{"compound": "Ag4AuAl", "space_group": "Cmmm", "method": "r2SCAN", "shear modulus [GPa]": 30.6, "Young's modulus of elasticity [GPa]": 84.4, "transverse contraction ratio": 0.38, "density ρ [g/cm3]": 10.8, "inverse volume compressibility [GPa]": 115, "elastic anisotropy index Aᵁ": 2.6}